Calculated properties

With anisotropic Eliashberg theory in PBEsol, we obtain for MnRu2 [Cmcm] a critical temperature within the anisotropic Migdal–Eliashberg formalism of 2.3 K.
Calculations on MgCu4Sn-type YMgNi4 with r2SCAN yield a ΔH_f of -0.34 eV per atom.
Calculations on cobalt ruthenium tungsten telluride (CoRuWTe6) [P-1, #2] with r²SCAN+rVV10 yield a ΔH_f of -0.17 eV per atom.
Calculations on SiP2N4S [P21, #4] with r²SCAN+rVV10 yield a ΔH_f of -0.63 eV per atom.
Calculations on strontium vanadium oxide (Sr3V4O12) [Im-3m, #229] with r2SCAN yield a crystallographic density D_x of 5.05 g cm⁻³, a formation energy ΔE_cp relative to the most competing phases of 109 meV atom⁻¹, an atomization energy per atom of 5.94 eV per atom and a N(E_F) of 0.23 per eV per atom.
With r2SCAN, we obtain for magnesium chromium sulfide (MgCr3S4) [C2/c, #15] an E(lowest non-FM order) − E(FM) of -66 meV per magnetic atom.
Calculations on CdMn2WO6 [P-1] with r²SCAN+U+rVV10 yield an atomic volume of 12.3 Å³/atom.
With r2SCAN, we obtain for RaGeF6 [F-43m, #216] a calculated energy band gap of 7.34 eV.
Calculations on gold tin oxide (Au2SnO4) [C2/c, #15] with r²SCAN+rVV10 yield a crystallographic density D_x of 10.11 g cm⁻³, a formation energy ΔE_cp relative to the most competing phases of 99 meV atom⁻¹, an atomization energy per atom of 4.03 eV per atom and a N(E_F) of 0.30 per eV per atom.
With r2SCAN, we obtain for tungsten iron germanide (W4Fe2Ge) [Pnma, #62] a ΔH_f of 0.10 eV per atom.
With r²SCAN+rVV10, we obtain for scandium vanadium molybdenum oxide (ScVMoO7) [P21/c, #14] a formation energy ΔE_cp relative to the most competing phases of 30 meV atom⁻¹.
Calculations on the (100) surface of hafnium tungsten oxide (HfWO4) [P21/c, #14] with r2SCAN yield a surface formation energy of 1.71 J/m².